DFT results

zinc-blende CdTe, phosphorus interstitial (P_i) / r²SCAN+rVV10 / nearest-neighbour P–Cd distance, charge state +1: 2.47 Å / nearest-neighbour P–Te distance, charge state 0: 2.47 Å / nearest-neighbour P–Cd distance, charge state -1: 2.46 Å